Computed values

At the r2SCAN meta-GGA level, tetragonal Au2SbCuIn2 [No. 115] shows a volume of 22 Å^3/atom.